Calculated properties

AlN (aluminium nitride) [No. 186], ordered substitutional alloy with Be occupying 1/8 of the Al sites, wurtzite phase, neutral Al7BeN8 cell with P3m1 symmetry, under uniaxial tensile stress in the [0001] direction | r²SCAN | true axial stress σt under 1% tensile strain 1.99 GPa | true axial stress σt under 2.5% tensile strain 5.26 GPa | true axial stress σt under 5% tensile strain 12.8 GPa | true axial stress σt under 7.5% tensile strain 21.6 GPa | true axial stress σt under 8.8% tensile strain 25.7 GPa | true axial stress σt under 10% tensile strain 29.5 GPa
Ta (elemental tantalum) [No. 229], constant hydrostatic P = −2 GPa, tension ∥ [111], other σij relaxed, σ and ε referenced to the state under P alone | RPBE (remark: past the first instability in r2SCAN) | true axial stress σt under 20% tensile strain 19.2 GPa | true axial stress σt under 22.5% tensile strain 20.9 GPa | true axial stress σt under 25% tensile strain 22.4 GPa | true axial stress σt under 27.5% tensile strain 23.7 GPa | true axial stress σt under 30% tensile strain 24.8 GPa | true axial stress σt under 32.5% tensile strain 25.4 GPa
GaN [P63mc], ordered alloy with Al on 1 of 4 Ga sites, wurtzite structure, neutral Ga3AlN4 cell of symmetry P3m1, Al fills whole (0001) planes, in tension along [0001], other stresses relaxed | GGA-PBEsol | true axial stress σt under 1% tensile strain 3.45 GPa | true axial stress σt under 2.5% tensile strain 8.60 GPa | true axial stress σt under 5% tensile strain 16.9 GPa | true axial stress σt under 7.5% tensile strain 24.3 GPa | true axial stress σt under 10% tensile strain 30.4 GPa | true axial stress σt under 12.5% tensile strain 34.4 GPa
C [Fd-3m], in tension along [111], other stresses relaxed | GGA-PBEsol | true axial stress σt under 1% tensile strain 11.7 GPa | true axial stress σt under 2.5% tensile strain 27.9 GPa | true axial stress σt under 5% tensile strain 51.1 GPa | true axial stress σt under 7.5% tensile strain 69.3 GPa | true axial stress σt under 10% tensile strain 82.1 GPa | true axial stress σt under 12.5% tensile strain 88.2 GPa
TaN (tantalum(III) nitride) [No. 187], WC-type phase, stretched in the [10-10] direction under uniaxial stress conditions | RPBE | true axial stress σt under 1% tensile strain 5.21 GPa | true axial stress σt under 2.5% tensile strain 12.9 GPa | true axial stress σt under 5% tensile strain 24.8 GPa | true axial stress σt under 7.5% tensile strain 35.0 GPa | true axial stress σt under 10% tensile strain 43.6 GPa | true axial stress σt under 12.5% tensile strain 50.4 GPa
Si (elemental silicon) [No. 227], ordered substitutional alloy with As occupying 1/32 of the Si sites, electrically neutral I-43m cell of Si31As, tensile test along [111], fully relaxed apart from the imposed strain | r²SCAN (remark: run without spin, though a magnetic state lies lower at the highest stress) | true axial stress σt under 1% tensile strain 1.55 GPa | true axial stress σt under 2.5% tensile strain 3.99 GPa | true axial stress σt under 5% tensile strain 8.17 GPa | true axial stress σt under 7.5% tensile strain 12.0 GPa | true axial stress σt under 10% tensile strain 15.3 GPa | true axial stress σt under 12.5% tensile strain 17.5 GPa
Rh [Fm-3m], in tension along [210], other stresses relaxed | r²SCAN | true axial stress σt under 11.2% tensile strain 21.4 GPa | true axial stress σt under 12.5% tensile strain 20.7 GPa
Mo (molybdenum) [No. 229], tensile axis ∥ [100], all other σij = 0 | GGA-PBEsol | true axial stress σt under 12.5% tensile strain 30.0 GPa | true axial stress σt under 13.8% tensile strain 29.4 GPa | true axial stress σt under 15% tensile strain 28.0 GPa
SiO2 (silicon(IV) oxide) [No. 152], α-quartz structure, uniaxial tension along [0001], all other stress components relaxed | r²SCAN | true axial stress σt under 13.8% tensile strain 15.0 GPa | true axial stress σt under 15% tensile strain 17.0 GPa | true axial stress σt under 17.5% tensile strain 21.3 GPa | true axial stress σt under 20% tensile strain 25.7 GPa | true axial stress σt under 22.5% tensile strain 30.6 GPa | true axial stress σt under 25% tensile strain 35.7 GPa
InP (indium monophosphide) [No. 216], stretched along [111] with all other stress components relaxed to a constant 4 GPa hydrostatic pressure, stress and strain in excess of their hydrostatic values | GGA-PBEsol | true axial stress σt under 1% tensile strain 1.12 GPa | true axial stress σt under 2.5% tensile strain 2.84 GPa | true axial stress σt under 5% tensile strain 5.69 GPa | true axial stress σt under 7.5% tensile strain 8.50 GPa | true axial stress σt under 10% tensile strain 11.1 GPa | true axial stress σt under 12.5% tensile strain 13.5 GPa
MgO (magnesium monoxide) [No. 225], tensile axis ∥ [110], all other σij = 0 | GGA-PBEsol | true axial stress σt under 15% tensile strain 28.0 GPa
LiTaO3 [R3c], LiNbO3-type structure, in tension along [10-1-1], other stresses relaxed | GGA-PBEsol | true axial stress σt under 1% tensile strain 2.30 GPa | true axial stress σt under 2.5% tensile strain 5.20 GPa | true axial stress σt under 5% tensile strain 8.52 GPa | true axial stress σt under 6.2% tensile strain 9.57 GPa | true axial stress σt under 7.5% tensile strain 10.1 GPa | true axial stress σt under 8.5% tensile strain 10.2 GPa